DFT results

amorphous InGaZnO$_{4}$ with a low mass density of 5.24 g cm⁻³, Zn atom (neighbours O at 1.93, 1.94 and 2.06 Å; nearest metal Zn at 2.86 Å; 1.97 Å from the defect) at an O vacancy (charge +1; the missing O was bonded to 1 Ga and 2 Zn; nearest metals Ga at 1.8 Å, Zn at 2.0 Å, Zn at 2.2 Å, Zn at 3.0 Å and Ga at 3.6 Å); LAK on r²SCAN geometries (remark: not checked against measurements; a learned potential made the glass; the isotropic part lacks core polarization; this form is never the stable one in HSE06); isotropic value of the ⁶⁷Zn hyperfine A tensor 121 MHz; ⁶⁷Zn hyperfine coupling A$_{xx}$ (smallest-magnitude principal value) 113 MHz; zinc-67 principal hyperfine parameter A of intermediate magnitude 116 MHz; largest-magnitude principal value of the ⁶⁷Zn hyperfine tensor 134 MHz
dissociative ionization of gaseous Fe(OH) by electron impact yielding Fe⁺ + OH + 2 e⁻; B2GP-PLYP-D3(BJ)//ωB97X-D3(BJ) (remark: not checked against measurements; a ground state's spin is unsure); 0 K thermochemical threshold energy 11.13 eV
initially bare m-ZrO$_{2}$($\bar{1}$11) after adsorption of 6.8 HF/nm², in-plane supercell area: 1.33 nm2; r²SCAN+rVV10 (remark: a rebuilt layer, which a real surface needn't reach; from a provisional projection); initial mean ICOHP of intact Zr–O backbonds, surface Zr later bonded to 1 added F -3.97 eV; ⟨ICOHP⟩ of intact Zr–O backbonds, after modification, surface Zr with 1 added F -3.97 eV
Mo(OH)(ads) → MoO(ads) + H(ads) on Si-terminated Mo$_{3}$Si(110); RPBE//rev-vdW-DF2 (remark: the barrier may be too low, as DFT didn't follow the whole path); energy barrier for the surface reaction from the adsorbed initial state 1.41 eV
o-phase Hf$_{0.5}$Zr$_{0.5}$O$_{2}$ with W(001) top and bottom electrodes and 6.0 added O per nm², W atom (bonded to 2 O at 2.13 to 2.17 Å, 1 Cl at 2.44 Å and 7 W at 2.62 to 3.27 Å; bonded to the added Cl; in the electrode's outer plane that the polarization points towards) at Cl on O's site (1.5 Å into the orthorhombic Hf0.5Zr0.5O2 from the electrode's outer plane that the polarization points towards) in a stack; LAK ΔSCF on r²SCAN geometries (remark: atoms' shifts narrowly missed their lab check; one small model of the interface; the stack has a lower, rebuilt form; includes a wider rearrangement of the stack); E$_{B}$(W 4f7/2) relative to E$_{F}$, calibrated to one measured peak 31.40 eV; W 4f core-level shift relative to the mean binding energy inside the defect-free electrode 0.37 eV
amorphous oxide of In and Zn in the atomic ratio 1:1, In atom (bonded to 5 O and 1 H; to 6 O without the defect; 2.02 Å from the defect) at an O vacancy holding two H (charge 0; as two H on metals; the missing O was bonded to 3 In and 1 Zn; nearest metals Zn at 1.9 Å, In at 2.1 Å, In at 2.2 Å, In at 2.7 Å and Zn at 3.2 Å); HSE06 on r²SCAN geometries (remark: such values missed their lab check, which had only other elements; a learned potential made the glass); ¹¹⁵In NQCC (C_Q) -148 MHz
the reaction SiCl2* → SiCl* + Cl* on Mo(110) precovered with 14.3 Si per nm², 1.12 nm² cell; RPBE//rev-vdW-DF2 (remark: not checked against measurements; the surface itself rearranges; the layer rearranges into a higher form than its reference, and a lower one may exist); reaction energy for separately adsorbed reactants and products -0.33 eV
gaseous SiMe2(CF3), name: dimethyl(trifluoromethyl)silicon; ωB97M-V//ωB97X-D3(BJ); ΔE$_{relax}$ (cation, neutral geometry → cation geometry) -1.06 eV; negative-ion energy change on relaxing from the neutral's geometry -0.69 eV
cubic InP (space group #216), Ca$_{In}$, [defect] = 1×10²⁰ cm⁻³, q = -1, ignoring scattering from mobile carriers; HSE06 (partly with r²SCAN force constants) + T-matrix and Boltzmann transport (remark: the same calculation in r2SCAN missed its lab check on dopants that give free carriers); lattice thermal conductivity at 300 K with defect scattering from the mass difference only 41.9 W/mK
Ir (space group Fm-3m), under a constant hydrostatic pressure of 8 GPa, in tension along [111], other stresses relaxed, stress and strain counted from the hydrostatic state; r2SCAN (remark: past the first instability in r2SCAN); enthalpy per atom at 10% tensile strain relative to zero strain 241.0 meV per atom; enthalpy per atom at 12.5% tensile strain relative to zero strain 349.2 meV per atom; enthalpy per atom at 15% tensile strain relative to zero strain 463.4 meV per atom; enthalpy per atom at 17.5% tensile strain relative to zero strain 580.1 meV per atom; enthalpy per atom at 20% tensile strain relative to zero strain 696.8 meV per atom; enthalpy per atom at 22.5% tensile strain relative to zero strain 811.5 meV per atom
gas-phase ion-pair formation e⁻ + Mo(NtBu)2Me → Mo(NtBu)Me⁻ + NtBu⁺ (rearranged) + e⁻; ωB97M-V//ωB97X-D3(BJ) (remark: not checked against measurements); 0 K thermochemical threshold energy 9.71 eV
Si$_{2}$Ti (space group #70), F interstitial migration, slowest diffusion axis, ∥ [010], shortest cell edge a, longest c; RPBE + harmonic transition-state theory on rescaled r²SCAN geometries and vibrations (remark: not checked against measurements; most of the impurity would be trapped at vacancies, so a measured diffusivity would be lower); log₁₀ D (D in m²/s) at 100 °C -13.2; log₁₀ D (D in m²/s) at 400 °C -10.3; log₁₀ D (D in m²/s) at 800 °C -9.1; apparent activation energy of the diffusion coefficient at 400 °C 0.47 eV; log₁₀ of the diffusivity prefactor in m²/s at 400 °C -6.9